Calculations on BaRu2Sb2 in I4/mmm with r2SCAN meta-GGA yield a magnetization M of 0.00 μ_B/atom.

Calculations on Sn on Zr's site in Zr2TiO6 in P42/mnm with the study of a defect (r2SCAN, against HSE06's band edges, with one trapped carrier's self-interaction removed) yield a ΔHf of the defect at EF = E_VBM + Eg/2 in its most favorable growth limit of 0.01 eV.

Calculations on the (0 0 1) surface of Cu3AlSe4 in #121 with r2SCAN meta-GGA yield a specific surface energy of 0.53 J m-2.

With r2SCAN meta-GGA, we obtain for the dilute limit of Cl doping in V5Ga2C3 in #166 a solution energy of Cl on the C site of 2.78 eV, a heat of solution of chlorine on the carbon sublattice at the solubility limit of 4.91 eV and a volume change per Cl atom substituting for C of 10.4 Å^3.

With r2SCAN meta-GGA, we obtain for W3Al in Pm-3n a magnetization M of 0.00 μ_B/atom.

With r2SCAN+rVV10, we obtain for antiperovskite Ca3SnO in #221 a mass density of 3.83 g/cm³, a decomposition energy (negative if stable) of -68 meV/atom and a cohesive energy per atom of 4.44 eV per atom.

Calculations on the (10-16) surface of YPt2Sn in #194 with r2SCAN meta-GGA yield a specific surface energy of 1.37 J m-2.

With r2SCAN meta-GGA, we obtain for the (10-10) surface of Ag2Ga in #189 a specific surface energy of 0.87 J m-2.